First-principles data

Task: estimate the PET-OMat-S (machine-learned potential) result for RbAlS2 [Ama2].
Answer: ΔEf -1.3 eV atom⁻¹

Q: What does r²SCAN give for AgGa3As2Se2 [No. 115]?
A: The conduction-band effective mass is 0.06 m_e.

Task: estimate the HSE06 result for V2B3 [No. 63].
Answer: ΔEf -0.9 eV atom⁻¹
In the lab, V2B3 (Cmcm) shows a formation enthalpy of -345.18 kJ/mol (298 K).

Task: estimate the HSE06 result for LiMgYAg [No. 216] (1 + 1 superlattice).
Answer: DOS within ~0.4 eV of EF 0.752 states/eV per atom

Q: What does HSE06 give for La4Zn2Al [R-3m]?
A: The computed E_gap is 0.0 eV.

Task: estimate the LDA result for BaSrC4 [No. 8] (1 + 1 superlattice).
Answer: ΔEf 0.2 eV atom⁻¹

Task: estimate the PBEsol+D3(BJ) result for Rb2AgP [Cmcm] (remark: doubtful: it includes the strain energy of another functional's geometry).
Answer: ΔEf -0.3 eV atom⁻¹

Task: estimate the PET-MAD-S 1.6+D3(BJ) (machine-learned potential) result for Zn2Cd2SSeTe2 [No. 5] (1 + 1 superlattice).
Answer: ΘD (elastic) 208.7 K